At the r2SCAN meta-GGA level, cubic W3Ti in Fm-3m shows a lattice parameter a of 6.320 angstrom.
According to r2SCAN meta-GGA, Ti2IrAl3 in P63/mmc has a lattice parameter a of 5.145 angstrom and a cell parameter along the c axis of 8.112 angstrom.
At the HSE06 hybrid DFT level, a substitutional lead impurity at the lutetium site (7-fold site) in orthorhombic TaLu3O7 in C222_1 (1/12 substitution) shows a lattice parameter a of 7.466 angstrom, a b of 10.41 angstrom, a cell parameter along the c axis of 7.355 angstrom, a ⟨d⟩ from the doped site to its 7 NNs of 2.434 angstrom and an atomic volume change ΔΩ/Ω0 of 1.106 %.
According to HSE06 hybrid DFT, V substituting for Ge in orthorhombic MgGeN2 in Pna21 (1 in 8) has a lattice parameter a of 5.521 angstrom, a b of 6.590 angstrom, a cell parameter along the c axis of 5.163 angstrom, a ⟨d⟩ from the doped site to its 4 NNs of 1.871 angstrom and an atomic volume change ΔΩ/Ω0 of 0.376 %.
At the r2SCAN meta-GGA level, LiTiP2O7 in P21 shows a lattice parameter a of 4.917 angstrom, a b of 8.206 angstrom and a cell parameter along the c axis of 7.005 angstrom.
At the r2SCAN meta-GGA level, monoclinic ZnCu2SiSe3Te in Cm shows a lattice parameter a of 8.016 angstrom, a b of 7.932 angstrom and a cell parameter along the c axis of 6.886 angstrom.
According to r2SCAN meta-GGA, C substituting for B (8-fold site) in CaW2B6 in Immm (1 in 18) has a lattice parameter a of 3.084 angstrom, a b of 7.121 angstrom, a cell parameter along the c axis of 8.454 angstrom, a ⟨d⟩ from the doped site to its 2 NNs of 1.595 angstrom and an atomic volume change ΔΩ/Ω0 of -0.753 %.
At the r2SCAN meta-GGA level, tetragonal MoV8 in I4/mmm shows a lattice parameter a of 9.010 angstrom, a cell parameter along the c axis of 2.992 angstrom, a calculated density of 6.884 g/cc, a nearest-neighbor distance averaged over all atoms of 2.565 angstrom and a minimum nearest-neighbour distance of 2.551 angstrom.